With hybrid DFT (HSE06), we obtain for the Al_{Ge}–N_{O} pair in quartz-type GeO2 (charge +1, spin 1/2, about C1 symmetry, nucleus: O with 1 N at 1.33 Å and 1 Ge at 1.88 Å, part of the defect, 1.33 Å from the atom with the most spin) a net p spin on the atom (in its PAW sphere) of 0.232 electrons.